Calculated properties

optB86b-vdW on r2SCAN geometries predicts that the point defect Mn_Au in cubic gold dialuminide (AuAl₂) (Fm3̄m, #225) (remark: not checked against measurements) has a Mn impurity formation energy, referenced to bulk Mn and bulk Au of 1.90 eV.
HSE06 + transition-state theory with a kT/h prefactor predicts that a C₃≡Si• centre near the nitrided SiO₂/4H-SiC interfaces on the polar faces (0.7 Å into the 4H-SiC from interface 1, the Si face, (0001), of 4H-SiC against nitrided SiO2, total charge 0, reaction: Si-F + H2O → Si-OH + HF) (remark: one path at one site in one model; an end point may not be fully relaxed; not checked against measurements) has a log10(k_rev/s⁻¹) with zero-point energy correction at 125 °C of -6.1 and a log10(k_rev/s⁻¹) with zero-point energy correction at 400 °C of 1.9.
harmonic transition-state theory on r2SCAN+rVV10//rev-vdW-DF2 gives the reaction Si2H6* → 2 SiH3* on Ir(111) precovered with 3.1 acac per nm² (1.61 nm² cell, acac: acetylacetonate) (remark: the same calculation in rev-vdW-DF2 missed its lab check on clean surfaces' barriers; a bond is so stretched that an adsorbate may be little more than its pieces; the layer rearranges into a higher form than its reference, and a lower one may exist; the layer has a lower arrangement that the search missed; the search may have missed a lower arrangement of the layer; the path may rise further; only an estimate, as no saddle converged) a log10 k_b (s⁻¹ per site, unit coverages) at 300 °C of -25.3.
LAK on r2SCAN geometries gives an O atom (bonded to 2 In and 2 Ga; to 1 In and 2 Ga without the defect; 3.65 Å from the defect) at an O vacancy holding two H (charge +2; as one H on metal and a hydroxyl; the missing O was bonded to 2 In and 2 Zn; nearest metals In at 1.9 Å, Zn at 2.1 Å, Zn at 2.2 Å, In at 2.6 Å and Zn at 3.7 Å) in amorphous In-Ga-Zn-O (In:Ga:Zn = 5:1:3) (remark: such values missed their lab check; a learned potential made the glass) a NQCC C_Q for ¹⁷O of 4.04 MHz.
HSE06 ΔSCF on r2SCAN geometries predicts that an O atom (neighbours Zn at 1.94 Å (which has 4 O), In at 2.05 Å (4 O), In at 2.10 Å (5 O); 3.28 Å from the defect) at an O vacancy holding one H (charge +1; as H on metal; the missing O was bonded to 1 In and 2 Zn; nearest metals Zn at 1.9 Å, In at 1.9 Å, Zn at 2.4 Å, In at 3.4 Å and In at 3.5 Å) in amorphous oxide of In and Zn in the atomic ratio 2:1 (remark: not checked against measurements; a learned potential made the glass; without the cell's charged background, about 0.2 eV higher per unit of positive charge) has an O 1s core-level shift (CLS) from the mean O binding energy in the pristine film of -0.17 eV.
RPBE+D4 predicts that diffusion of the pair of substitutional S and a vacancy on Si sites in bulk C54 TiSi2 (remark: the same calculation in r2SCAN missed its lab check) has a migration energy of 1.07 eV.
TASK on r2SCAN geometries predicts that the P-4m2 phase of GaAlAs₂ in which zinc substitutes for 12.5% of the gallium atoms (1.4×10²¹ dopants per cm³) (neutral dopants arranged periodically in an ordered alloy, fixed undoped r2SCAN cell, without spin-orbit interaction) (remark: the same calculation in HSE06 missed its lab check) has a c-axis optical mass m*_opt (undoped host, rigid bands, same hole concentration) of 0.503 m₀ and a m*_opt ⊥ c (rigid-band model of the undoped host at the same hole density) of 0.503 m₀.
r2SCAN+rVV10 predicts that a surface Pd atom (bonded to 9 Pd, and to C of the adsorbate; 0.1 Å above the adsorbate-free surface's top heavy atom; one of 4 alike) beside the adsorbed product of the step CoCp(CO)2 → Co(C5H5)(CO)* + CO* on bare Pd(111) slab (surface concentration Γ = 0.95 nm⁻²) (remark: may be in another magnetic state; the product may have lower forms) has a Pd-Pd bond length (min) of 2.73 Å, a maximum Pd–Pd bond length of 2.81 Å and a Pd–C bond length to the adsorbate of 2.05 Å.
PBEsol on HSE06 geometries gives As on Ga's site in zinc-blende GaP (F-43m) (charge -1, spin 1/2, about C3v symmetry, nucleus: P with 4 Ga at 2.35 to 2.36 Å, 5.39 Å from the atom with the most spin, mean of 3 alike) (remark: a mean over unlike nuclei or directions) a N↑ − N↓ in the atom's Voronoi cell of 0.013 electrons.
transition-state theory on r2SCAN+rVV10 with rev-vdW-DF2's prefactor predicts that a single Sn atom adsorbed on the bare (001) surface of W₂N in the tetragonal β-Mo₂N structure (remark: this method missed its lab check on barriers; the slab's magnetism may be an artefact; the surface is metastable, as it has a lower form) has a jump rate per path along the easiest diffusion direction at 25 °C of 2.1e-10 s⁻¹, a jump rate per path along the easiest diffusion direction at 100 °C of 6e-06 s⁻¹, a jump rate per path along the easiest diffusion direction at 250 °C of 0.73 s⁻¹ and a jump rate per path along the easiest diffusion direction at 400 °C of 480 s⁻¹.
DFT-r2SCAN gives an O atom (bonded to 2 Ga and 1 Zn; 2.72 Å from the defect) at an O vacancy holding one H (charge -1; as H on metal; the missing O was bonded to 2 Ga and 1 Zn; nearest metals Ga at 1.4 Å, Ga at 1.6 Å, Zn at 1.7 Å, Zn at 3.2 Å and Zn at 3.3 Å) in amorphous oxide of Ga and Zn in the atomic ratio 1:5 (remark: not checked against measurements; a learned potential made the glass; it may ionize in a larger cell; metals trap two of the electrons, and in HSE06 such forms are almost never as stable as charge +1; without the cell's charged background, about 0.2 eV higher per unit of positive charge; with the core hole its sign may differ) an initial-state O 1s core-level binding energy shift relative to the O average in the defect-free film of -0.11 eV and an initial-state ΔBE(O 1s) vs. the same atom without the defect of -0.29 eV.
DFT-HSE06 gives Ba on In's site in InAl3As4 (P-43m) (an ordered alloy) (remark: a charge may not be stable; not checked against measurements) a maximum stable charge state, q_max of 2 e.
DFT-HSE06 predicts that the Zn_Al-Li_Al associate in wurtzite aluminium nitride (P6₃mc, #186) (charge -1, spin 1, about Cs symmetry, nucleus: Zn with 4 N at 1.98 to 2.04 Å, part of the defect, 3.16 Å from the atom with the most spin) (remark: the isotropic part lacks core polarization) has a ⁶⁷Zn isotropic hyperfine interaction A_iso of -11.7 MHz and a ⁶⁷Zn dipolar hyperfine coupling T (A∥ = a_iso + 2T) of -1.74 MHz.
DFT-HSE06 gives the Fᵢ-V_Ca associate in fluorite calcium difluoride (lowest formation energy configuration for each q) (remark: the supercell may bias an open shell's anisotropy; not checked against measurements) a defect level E(0/-1) − E_v, hydrostatic strain with ΔV/V₀ = -1.5% of 1.446 eV, a defect level E(0/-1) − E_v, hydrostatic strain with ΔV/V₀ = +1.5% of 1.396 eV, an E_v-referenced 0/-1 charge-state transition energy at -2% biaxial strain in the (001) plane, most favourable orientation of 1.466 eV, an E_v-referenced 0/-1 charge-state transition energy at +2% biaxial strain in the (001) plane, most favourable orientation of 1.349 eV, an ε(0/-1) − E_VBM for the lowest-energy orientation under [110] uniaxial stress at -1% strain of 1.430 eV and an ε(0/-1) − E_VBM for the lowest-energy orientation under [110] uniaxial stress at +1% strain of 1.412 eV.
r2SCAN+rVV10//rev-vdW-DF2 predicts that the reaction Ru(cymene)(chd)* → Ru(chd)* + cymene* on Ru(10-15) precovered with 5.9 CO per nm² (1.69 nm² cell, chd: 1,3-cyclohexadiene, cymene: p-cymene) (remark: the same calculation in rev-vdW-DF2 missed its lab check on clean surfaces' barriers; the barrier may be too high, as the path starts above the reactants' lowest state; the clean surface was searched harder than the layer; only an estimate, as no saddle converged) has a ΔΔE_TS (covered − clean, each vs. gas phase) of 1.96 eV.
r2SCAN ΔSCF on HSE06 geometries predicts that an O atom (bonded to 2 Si at 1.64 Å with an angle of 151°; 1.6 Å from the defect's centre; at the Si0.5Ge0.5/SiO2 interface at the channel's lower face) at a Si dangling bond (backed by one Ge, one O and one Si) (charge 0; spin moment 1 μB; 0.4 Å into the Si0.5Ge0.5 from the Si0.5Ge0.5/SiO2 interface at the channel's lower face) in a stack of HfO₂/SiO₂/Si₀.₅Ge₀.₅(001) (channel strained to Si) (remark: atoms' shifts narrowly missed their lab check; one small model of the interface; the alloy is an ordered stand-in; the mean of any spin-split line) has an O 1s core-electron binding energy (CEBE) minus its mean inside the amorphous SiO₂ on the channel's top face without the defect of -1.39 eV.
RPBE//rev-vdW-DF2 predicts that the Hf(NH₂)Br₃*-to-Hf(HBr)(NH)Br₂* step over the Hf/N-terminated HfN(100) facet (remark: this method puts whole depositions too far uphill) has a reaction energy at infinite separation of the adsorbed species of 2.78 eV.
DFT-HSE06 predicts that the Ga_Sn-Al_Sn associate in rutile tin(IV) oxide (lowest formation energy configuration for each q) (remark: the pair may not be bound; not checked against measurements) has a (-/2-) thermodynamic transition level above the valence band edge of 1.51 eV, a pressure coefficient of ε(-1/-2) − E_V of 1 meV/GPa and a rate of change with pressure of E_C − E_T for the (-1/-2) level of 54 meV/GPa.
DFT-HSE06 gives substitutional potassium on the zinc site in ZnO (charge 0, spin 1/2, about Cs symmetry, nucleus: Zn with 4 O at 1.95 to 1.98 Å, 4.67 Å from the atom with the most spin, mean of 2 alike) (remark: the isotropic part lacks core polarization) a ⁶⁷Zn isotropic hyperfine interaction A_iso of -2.25 MHz and a ⁶⁷Zn dipolar hyperfine coupling T (A∥ = a_iso + 2T) of 0.50 MHz.
DFT-HSE06 predicts that Al on Zr's site next to N on O's site in monoclinic ZrO2 (P21/c) (charge +1, spin 1/2, on the O site with 3 Zr at a mean 2.09 Å, about C1 symmetry, nucleus: Al with 4 O at 1.79 to 2.08 Å and 1 N at 1.93 Å, part of the defect, 1.93 Å from the atom with the most spin) (remark: this charge is never the stable one) has a ²⁷Al C_Q of -7.13 MHz, an EFG asymmetry parameter η of 0.62, a N↑ − N↓ in the atom's Voronoi cell of -0.002 electrons, a spin-up minus spin-down s occupation in the atom's PAW sphere of -0.003 electrons, a local p-channel spin population (PAW-sphere projection) of -0.004 electrons and a N_d↑ − N_d↓ in the atom's PAW sphere of 0.001 electrons.
HSE06 on r2SCAN geometries gives an In atom (bonded to 5 O at 2.09 to 2.22 Å) in In₂O₃ with an amorphous structure (defect-free, melt-quenched sample 5) (remark: such values missed their lab check, which had only other elements; a learned potential made the glass) a quadrupole coupling constant C_Q of ¹¹⁵In of -165 MHz.
DFT (LDA) gives Pca2_1 ZrO₂:(Y,Gd) with 3.12% Y and 3.12% Gd on the cation sublattice and 1.56% charge-compensating V_O on the O sublattice (zero external stress, single Zr₃₀YGdO₆₃ SQS cell, concerted ferroelectric switching via tetragonal geometry) (remark: the same calculation in r2SCAN+rVV10 missed its lab check; real films switch at far lower fields) a theoretical intrinsic coercivity from the steepest slope of the polarization-reversal path, forward of 8.5 MV/cm and an intrinsic coercive field from the maximum slope of the switching path, backward of 7.8 MV/cm.
HSE06 on r2SCAN geometries predicts that a Ga atom (bonded to 4 O at 1.82 to 1.88 Å) (the 2nd highest in coupling of 4 such) in amorphous Ga-Zn oxide (Ga:Zn = 2:1) (defect-free, quenched sample 3) (remark: such values missed their lab check; a learned potential made the glass; the sign means little, as η is near 1) has a ⁷¹Ga NMR quadrupolar coupling parameter C_Q of -13.8 MHz.
RPBE//rev-vdW-DF2 gives the reaction MoO(OH)Br2* + H* → MoOBr2* + H2O* on Mo/Si-terminated tetragonal MoSi2(110) (remark: this method puts whole depositions too far uphill) a reaction energy at infinite separation of the adsorbed species of 0.36 eV.
DLPNO-CCSD(T)/CBS//B3LYP-D4 plus ωB97M-V/SMD solvation predicts that the aqueous cleavage of the Si-Si bond of Si(OH)3-SiH2PH2 (a cluster model of phosphorus-doped silicon) by water (3 further explicit waters, in pure water, associative path) (remark: this method missed its lab check) has a Gibbs free energy of activation ΔG‡ at 25 °C for the greatest climb from the reactants or any previously reached minimum of 107.7 kJ/mol and a log10 k (Eyring, per bond, k in s⁻¹, 25 °C, pure water) of -6.1.
DFT-r2SCAN predicts that the point defect V_Ti in rutile titanium(IV) oxide (P4₂/mnm, #136) (total magnetic moment 1 μB for q = -3 and 0 μB for q = -4) (remark: one charge is never the lowest (negative U); one charge would lose its carrier to a band; depends on the cell's size; the host also self-traps holes; from an extrapolated curve; such barriers missed their lab check, and real ones can be far lower) has a classical thermal barrier for hole capture from the 1D configuration-coordinate model, starting charge state -4 of 0.46 eV and a Marcus barrier for valence-band hole capture by the -4 charge state of 0.48 eV.
DFT-HSE06 gives an H interstitial near the interface of fully strained In₀.₅Ga₀.₅P on GaAs(001) (7.1 Å from interface 1 on the GaAs side, q = +1: bonded to 1 As and 1 Ga, q = -1: bonded to 1 Ga) (remark: one site in one model; a metastable level; this method missed its lab check) a (0/-1) charge transition level above the VBM of In₀.₅Ga₀.₅P of 0.73 eV and a (0/-1) charge transition level below the CBM of In₀.₅Ga₀.₅P of 1.03 eV.
DFT-r2SCAN gives an H atom (neighbours Zn at 1.75 Å (which has 3 O), Zn at 1.80 Å (3 O), In at 2.10 Å (5 O); nearest O at 2.67 and 2.69 Å) at an O vacancy holding two H (charge 0; as two H on metals; the missing O was bonded to 1 In and 3 Zn; nearest metals Zn at 1.9 Å, Zn at 2.0 Å, In at 2.1 Å, Zn at 2.7 Å and Zn at 2.9 Å) in amorphous oxide of In and Zn in the atomic ratio 1:2 (remark: such values missed their lab check, which had only other elements; a learned potential made the glass) a ²H QCC (C_Q) of -0.036 MHz and an EFG asymmetry parameter η of 0.72.
DFT-PBEsol predicts that the band of the Hf-Cl stretch of Cl bonded to Hf (one mode per cell) at the reacting site after the step B-O-H* + HfCl4 → B-O-HfCl3* + HCl (earlier: BCl3 binds at O-H and loses Cl as HCl, then H2O replaces the grafted group's Cl with OH, releasing HCl (twice)) on α-cristobalite SiO2(101) with 4.9 single silanols per nm² (1.6 nm² cell) (remark: such values missed their lab check in r2SCAN+rVV10; the product may have lower forms; less sure, as it couples to atoms that were held) has a harmonic frequency of 318 cm^-1.
HSE06 on r2SCAN geometries predicts that an O atom (bonded to 1 In and 2 Ga; 3.69 Å from the defect) at interstitial H (charge +1; as a hydroxyl; nearest metals Ga at 2.4 Å, Zn at 2.6 Å, In at 3.0 Å, Ga at 3.1 Å and Zn at 3.3 Å) in amorphous In-Ga-Zn-O (In:Ga:Zn = 1:3:2) (remark: such values missed their lab check; a learned potential made the glass; the sign means little, as η is near 1) has a NQCC C_Q for ¹⁷O of 4.83 MHz.
DFT-r2SCAN gives an O atom (bonded to 2 In, 1 Ga and 1 Zn; 3.00 Å from the defect) at interstitial H (charge +1; as a hydroxyl; nearest metals In at 2.6 Å, Ga at 2.7 Å, In at 2.7 Å, In at 2.9 Å and In at 3.0 Å) in amorphous In-Ga-Zn-O (In:Ga:Zn = 3:1:1) (remark: not checked against measurements; a learned potential made the glass; without the cell's charged background, about 0.2 eV higher per unit of positive charge; with the core hole its sign may differ) an initial-state O 1s core-level binding energy shift relative to the O average in the defect-free film of 0.62 eV and an initial-state ΔBE(O 1s) vs. the same atom without the defect of 0.11 eV.
rev-vdW-DF2 predicts that an ordered monolayer of the carboxylic acid C13H26O2 (R-COOH → RCOO* + ½ H2, R = dodecyl) on bare Nb(110) (5.21 molecules per nm², 2 per cell) (remark: this kind of calculation missed its lab check; a carboxylate has bent over, and binds through its carbon too) has a monolayer thickness (top atom of the uncoated surface to top atom of the molecules, excluding H) of 15.5 Å.